DFT results

PBEsol run on tetragonal Pd8Tl (I4/mmm), same cell size and shape as Pd8Al finished: density of states N(E) averaged over approximately EF ± 0.2 eV = 1.104 states/eV per atom